Simulation summary

V2MoO8 [Cmm2], +1% uniaxial strain along [001] by DFT-HSE06 (remark: doubtful: it relaxed to a cell whose proportions differ from the given one's by over 8%) -> calculated band gap Eg 2.7 eV